Ba2Mn(AsO4)2 (space group P-1) by r²SCAN+U => EFG tensor eigenvalue Vzz for Ba 7.52 ×10²¹ V/m², electric field gradient asymmetry η at the barium nucleus 0.77, magnitude of the Ba quadrupole coupling constant 42.9 MHz, position of the highest-frequency peak in the barium NQR spectrum 23.5 MHz, EFG tensor eigenvalue Vzz for Mn 12.5 ×10²¹ V/m², electric field gradient asymmetry η at the manganese nucleus 0.19
CsV2MoO8 (space group P-1) by r²SCAN+U => mean atomic volume 18 Å³ per atom
Pd3NiLi4O8 (space group C2/m) by r²SCAN+U => formation energy from the elements -1.3 eV atom⁻¹
IrTi2Te6 (space group C2/m) by r²SCAN+rVV10 => volume-specific absorption cross-section σ_abs/V of a small sphere in H₂O (400–700 nm) 11 μm²/μm³, volume-specific absorption cross-section σ_abs/V of a small sphere in H₂O (700–1350 nm) 4.1 μm²/μm³
Al8PdRh2 (space group P-1) by DFT (r2SCAN) => CIE L* 75, CIE 1976 a* coordinate 1, b* (CIELAB color) 1, chroma (C*ab) 2
Au2Pd5La4 (space group P2/m) by DFT (r2SCAN) => λ at the reflectance dip 540 nm, reflectivity at the bottom of the spectral dip 40 %
Sr2Tc2Ge2N (space group C2/m) by DFT (r2SCAN) => CIE L* 73, CIE 1976 a* coordinate 1, b* (CIELAB color) 3, chroma (C*ab) 3
ZnF3 (space group R-3c) by DFT (r2SCAN) => elastic tensor component C11 58.1 GPa, elastic tensor component C12 -0.5 GPa, elastic tensor component C13 31.5 GPa, elastic tensor component C33 90.5 GPa, elastic tensor component C44 44.5 GPa, elastic tensor component C14 -24.1 GPa
CuNiMo (space group P-6m2) by DFT (r2SCAN) => elastic tensor component C11 399 GPa, elastic tensor component C12 169 GPa, elastic tensor component C13 123 GPa, elastic tensor component C33 495 GPa, elastic tensor component C44 71.0 GPa
Bi2Sn2Au2Pt (space group C2/m), 119Sn Mössbauer resonance by DFT (r2SCAN) => Sn isomer shift relative to CaSnO3 or SnO2 2.29 mm/s, electric quadrupole splitting at the tin nucleus -1.49 mm/s, EFG tensor eigenvalue Vzz for Sn 16.8 ×10²¹ V/m², electric field gradient asymmetry η at the tin nucleus 0.65
IrRh12Mn3 (space group P4/mmm) by DFT (r2SCAN) => number of electrons in occupied 3d states per Mn atom 5.5, centroid of the occupied Mn 3d PDOS (EF = 0) -2.80 eV, number of electrons in occupied 4d states per Rh atom 8.2, centroid of the occupied Rh 4d PDOS (EF = 0) -2.91 eV, number of electrons in occupied 5d states per Ir atom 7.8, centroid of the occupied Ir 5d PDOS (EF = 0) -3.75 eV
Ti2FeIr (space group Fm-3m) by DFT (r2SCAN) => mean atomic volume 14 Å³ per atom